Computed values

Within r²SCAN+rVV10, ZrRuF8 [P-1] (remark: the magnetic order is undecided) is found to have a magnetic moment of 0.20 μB per atom. Within r²SCAN+rVV10, VMoS4F [No. 1] (remark: the magnetic order is undecided) is found to have a magnetic moment of 0.14 μB per atom. Al2BN3 [No. 5] was studied in r²SCAN, where its magnetic moment equals 0.00 μB per atom. potassium dimolybdate [No. 15] was studied in HSE, where its magnetic moment equals 0.00 μB per atom. Within r²SCAN+rVV10, Pb3ZrO5 [No. 11] is found to have a magnetic moment of 0.00 μB per atom. Within r²SCAN, Lu3Fe6Ge2SiC3 [No. 63] is found to have a magnetic moment of 0.00 μB per atom. CdMn2WO6 [No. 146] was studied in r²SCAN+U+rVV10, where its magnetic moment equals 0.00 μB per atom. Ti2Zn3Sn [No. 6] was studied in r²SCAN, where its magnetic moment equals 0.00 μB per atom.